Q: What does r2SCAN give for AgBO$_8$S$_2$ (P4/ncc)?
A: The formation energy from the elements is -1.4 eV/atom.

Q: What does r2SCAN give for Ca3N4 (C2/m)?
A: The formation energy from the elements is -0.7 eV/atom.